Calculated properties

IrNi2 (I4/mmm), (001) surface, 15.4 Å film; r2SCAN+rVV10 (remark: doubtful: it includes the strain energy of another functional's geometry); surface energy: 2.70 J/m2
Y4SiGeS2 (1 0 0) (#119), 11.3 Å thick layer; HSE06 (remark: doubtful: it includes the strain energy of another functional's geometry); surface energy: 0.76 J/m2
K6O2Se (11-20) (#162), 6.9 Å thick layer; HISS+SOC (remark: doubtful: it includes the strain energy of another functional's geometry); surface energy: 0.24 J/m2
Ti5In (P-62m), (10-10) surface, 8.7 Å film; MACE-MPA-0 (machine-learned potential); surface energy: 1.89 J/m2
Co4PtNi (1 1 0) (#25), 8.2 Å thick layer; EAM (force field); surface energy: 2.15 J/m2
Au8In (1 0 0) (#12), 4.3 Å thick layer; r2SCAN; surface energy: 1.04 J/m2
BaPd2GeAs (1 0 0) (#139), 8.8 Å thick layer; HSE06 (remark: doubtful: it includes the strain energy of another functional's geometry); surface energy: 0.92 J/m2
Ta3MoGa2C2 (P3m1), (11-20) surface, 6.2 Å film; r2SCAN; surface energy: 2.61 J/m2
Pd2NiTe6 (10-10) (#162), 6.0 Å thick layer; PBEsol; surface energy: 0.69 J/m2
Au4Cu5Zn (0 1 0) (#12), 7.7 Å thick layer; r2SCAN+SOC (remark: doubtful: it includes the strain energy of another functional's geometry); surface energy: 1.37 J/m2
Cs2SeCl6 (1 1 0) (#225), 7.3 Å thick layer; HSE06; surface energy: 0.08 J/m2
MgHgZn2S4 (11-20) (#160), 3.9 Å thick layer; PBEsol; surface energy: 0.35 J/m2
WTaAs3 (1 0 0) (#12), 22.1 Å thick layer; HSE06 (remark: doubtful: it includes the strain energy of another functional's geometry); surface energy: 0.73 J/m2
MgRuNiAl (1 1 0) (#216), 8.4 Å thick layer; HSE06 (remark: doubtful: it includes the strain energy of another functional's geometry); surface energy: 2.00 J/m2
Ni3AgSn2Bi (Cm), (010) surface, 4.2 Å film; PET-OMat-S (machine-learned potential); surface energy: 0.79 J/m2
Zr2AuC (Cmcm), (100) surface, 4.9 Å film; HISS (remark: doubtful: it includes the strain energy of another functional's geometry); surface energy: 2.44 J/m2
In6Ga2Bi (1 1 0) (#12), 8.5 Å thick layer; WC (remark: doubtful: it includes the strain energy of another functional's geometry); surface energy: 0.42 J/m2
ZrPdIn2 (0 0 1) (#63), 10.4 Å thick layer; LDA (remark: doubtful: it includes the strain energy of another functional's geometry); surface energy: 1.75 J/m2
Ti3MoCu2 (1 0 1) (#123), 11.8 Å thick layer; EAM (force field); surface energy: 1.83 J/m2
TiIn2 (Cmmm), (100) surface, 8.5 Å film; r2SCAN; surface energy: 1.01 J/m2
Ag2SnS2Se (1 0 0) (#36), 18.3 Å thick layer; LDA (remark: doubtful: it includes the strain energy of another functional's geometry); surface energy: 0.27 J/m2
ordered HgSe0.5Te0.5 (1 0 0) (#115), 6.7 Å thick layer; LDA (remark: doubtful: it includes the strain energy of another functional's geometry); surface energy: 0.29 J/m2
Sc3Zn4Si2 (P-62m), (10-10) surface, 22.2 Å film; PBEsol; surface energy: 1.71 J/m2
Ca4AlSn3 (1 0 1) (#140), 13.3 Å thick layer; LDA (remark: doubtful: it includes the strain energy of another functional's geometry); surface energy: 0.88 J/m2
Na2CrF4 (0 1 0) (#14), 4.7 Å thick layer; vdW-DF-C09 (remark: doubtful: it includes the strain energy of another functional's geometry); surface energy: 0.46 J/m2
FePt2Zn (1 1 0) (#123), 5.9 Å thick layer; rVV10+SOC (remark: doubtful: it includes the strain energy of another functional's geometry); surface energy: 1.89 J/m2
Ti2VMoC4 (R3m), (11-20) surface, 6.0 Å film; PBEsol; surface energy: 3.37 J/m2
Mg6Pd5Sn (Immm), (010) surface, 10.0 Å film; HSE06 (remark: doubtful: it includes the strain energy of another functional's geometry); surface energy: 1.10 J/m2
FeCo3 (11-20) (#166), 4.9 Å thick layer; r2SCAN; surface energy: 2.55 J/m2
RaRhF6 (11-20) (#166), 11.4 Å thick layer; PBEsol; surface energy: 0.20 J/m2
Mg4La2PtAg (0 1 0) (#38), 11.0 Å thick layer; HSE06 (remark: doubtful: it includes the strain energy of another functional's geometry); surface energy: 0.96 J/m2
Sr3Mg2Au3Sn (0 1 0) (#38), 13.5 Å thick layer; PBEsol; surface energy: 0.84 J/m2